DFT results

When the gas-phase dissociative ionization e⁻ + Co(C2Me2)(CO)(NO) → Co(C2Me2)(NO)⁺ + CO + 2 e⁻ (C2Me2: 2-butyne) is calculated with B2GP-PLYP-D3(BJ)//ωB97X-D3(BJ) (remark: not checked against measurements; a ground state's spin is unsure), the thermochemical reaction threshold ΔE(0 K) is 8.63 eV. When Mo(C6H6)2 adsorbed on methylated amorphous SiO2 as a model for SiOCH, with 2.8 Si–CH3 nm⁻² and 1.4 OH nm⁻² (surface cell area 1.45 nm²) is calculated with transition-state theory on ωB97M-V//r²SCAN+rVV10 (remark: not checked against measurements; a structure isn't fully relaxed; one patch of a glass that a learned potential made; the slab may have a lower form), the molecular desorption activation energy from the local Arrhenius slope at 250 °C is 0.69 eV, the log10(k_des/s⁻¹) for molecular desorption at 150 °C is 8.4, the log10(k_des/s⁻¹) for molecular desorption at 250 °C is 10.0, the log10(k_des/s⁻¹) for molecular desorption at 350 °C is 11.0 and the log10(k_des/s⁻¹) for molecular desorption at 450 °C is 11.8. We ran r²SCAN+rVV10 on atomic H adsorbed on Pt(111), with a quarter layer of O in fcc hollows (2×2) (coverage 0.94 per nm²) (remark: not checked against measurements; the program warned about an electronic state) and found that its electronic adsorption energy ΔE_ads, exothermic negative is -2.81 eV and its energy of adsorption from half an isolated H2 molecule is -0.48 eV. We ran r2SCAN on oxygen vacancy near the a-HfO2/a-InGaZn4O7 interface (0.8 Å into the amorphous HfO2 from interface 2, total charge 0, reaction: the O vacancy + H2 → 2 H on its cations) (remark: one path at one site in one model; only H's modes are counted, with one too many at the saddle; not checked against measurements) and found that its change in forward barrier height due to zero-point energy, for hydrogen is -0.120 eV, its zero-point energy contribution to the forward reaction barrier for deuterium is -0.085 eV, its ΔE_ZPE,rev (H) is -0.056 eV, its zero-point contribution to the barrier of the back reaction with deuterium is -0.040 eV, its ΔZPE of reaction for H is -0.064 eV and its reaction ZPE change, products minus reactants, with D is -0.045 eV. We ran transition-state theory on rev-vdW-DF2//r²SCAN+rVV10 on the reaction [C2H3O2]* + MoCl5 → Cl* + [C2H3O2]MoCl4* at a full inhibitor layer of acetic acid (bound by AcOH → C2H3O2* + ½ H2; 7.6 per nm²), less one molecule per cell, on bare Ru(0001) (1.57 nm² cell, gas at 10 Pa) (remark: not checked against measurements; from a constrained structure, not a true saddle; the top may be a constrained point on the way into the layer; with estimated vibrations) and found that its log10 of the reverse rate constant in s⁻¹ at 400 °C is 2.5. We ran RPBE//rev-vdW-DF2 on CH3CH2CH3 on the silicon-terminated IrSi(011) surface, Miller index referred to axes b < a < c (remark: the same calculation in rev-vdW-DF2 missed its lab check) and found that its adsorbate binding energy (negative = attractive) is 0.20 eV and its formation energy (reference species: CH4(g), H2(g)) is 1.80 eV. When HfO2 in the antipolar Pbca structure with a cation-site Sn doping level of 25% (zero stress, one Hf24Sn8O64 special quasirandom structure (SQS)) is calculated with PBEsol (remark: not checked against measurements), the short lattice constant of the pseudocubic cell is 4.997 Å, the intermediate-length cell edge in the pseudocubic setting is 5.054 Å and the largest of the three pseudocubic cell lengths is 5.214 Å. When the H-O pair (H_i–O_i) in ordered Hf0.5Zr0.5O2 [Pc, no. 7] (polar orthorhombic phase, Hf and Zr in alternate (001) planes, charge -1, at a 3-fold site of O, C1 symmetry, local vibrational mode: the 2nd highest of 3 found about its light atoms, a bend or wag of H across its bond to O) is calculated with r2SCAN (remark: further local modes may be missing), the isotopic shift in harmonic frequency when the defect's ¹⁶O is replaced by ¹⁸O is -2.7 1/cm. We ran CCSD(T)//ωB97X-D3(BJ) on the gas-phase dissociative electron attachment e⁻ + Si(NH2)(OMe)2 → Si(NH2)(OMe) + OCH3⁻ (remark: not checked against measurements) and found that its thermochemical reaction threshold ΔE(0 K) is 1.27 eV. When S on O's site next to a vacancy of O in beta-Ga2O3 [C2/m] (charge 0, on the O site with 3 Ga at 1.84 to 1.94 Å) is calculated with r2SCAN, the mean QTAIM charge q(O) of 2 atoms 4.4 Å from the centre of the defect is -1.31 e. When [In(C2H3O2)(OH)(H2O)4]⁺(aq) (octahedral, singlet, ligand bound by 1 carboxyl O; ligand, in any protonation state: acetate) is calculated with B3LYP-D4/C-PCM with no outer waters, the d(O–H) of the most positively charged hydrogen is 0.973 Å, the zero-point vibrational energy (ZPVE) is 423.1 kJ/mol and the CN(In) is 6. When Rh(CH2CHCH2)(CO)2* → Rh(CH2CHCH)(CO)2* + H* on Rh(111) is calculated with harmonic transition-state theory on RPBE//rev-vdW-DF2, the log10(kf/s⁻¹) at 200 °C is 1.2, the log10(kf/s⁻¹) at 300 °C is 3.1, the log10(kf/s⁻¹) at 400 °C is 4.5, the log10 of the reverse rate constant in s⁻¹ at 300 °C, per site at unit coverages is 4.8 and the log10 of the reaction probability per gas-surface collision at 300 °C is -1.5. We ran LDA on aluminum-substituted HfO2 in the ferroelectric o-phase (Pca21) with a cation doping level of 6.25%, a compensating vacancy concentration of 1.56% of O sites and sequential dopant filling of adjacent (001) cation layers (stress-free conditions, Hf30Al2O63 computational cell, concerted polarization reversal of the whole cell via the tetragonal state) (remark: the same calculation in r2SCAN+rVV10 missed its lab check; the tetragonal structure is distorted; real films switch at far lower fields) and found that its forward-switching intrinsic Ec, from the steepest gradient of the energy–polarization path is 16.4 MV/cm and its intrinsic coercive field from the maximum slope of the switching path, backward is 10.0 MV/cm. We ran LAK on r²SCAN geometries on heavily Al-doped 4H-SiC (P6_3mc) with 2.78% substitution on the Si sublattice (1.3×10²¹ cm⁻³) (ordered array of neutral impurities on hexagonal (h) sites, 4 nearest-neighbor C, pure host's r2SCAN lattice, local symmetry 3m, spin-orbit coupling neglected) (remark: the same calculation in HSE06 missed its lab check; another form is close in energy, and other methods may prefer it) and found that its free-hole optical mass m_opt is 1.17 m_0 and its unscreened Drude plasma energy is 1.26 eV. When the isolated neutral O–Tc diatomic system (lowest-energy electronic solution found, interaction potential in units of the bare nucleus–nucleus Coulomb energy) is calculated with scalar-relativistic r²SCAN (remark: not checked against measurements; r2SCAN's free Tc atom has a configuration that isn't the lowest in CCSD(T)), the screening function of the repulsive pair potential at 1.4 Å is -0.000694 and the screening function of the repulsive pair potential at 1.5 Å is -0.00130. When the gas-phase dissociative ionization e⁻ + TiClBr → TiCl⁺ + Br + 2 e⁻ is calculated with PBE0-D3(BJ)//ωB97X-D3(BJ) (remark: not checked against measurements), the thermochemical reaction threshold ΔE(0 K) is 11.36 eV.